{"compound": "tetragonal RuCoPd2Si8", "space_group": "P4mm", "system": "biaxially strained by +3% in the (001) plane", "method": "r2SCAN+rVV10", "calculated band gap Eg [eV]": 0.00}
{"compound": "zinc(II) oxide", "system": "under uniaxial strain of +2% in the [11-20] direction, other dimensions fixed", "method": "HSE06@PBE", "calculated band gap Eg [eV]": 2.38, "measured": "unstrained ZnO (P63mc): band gap 3.2 eV (300 K)"}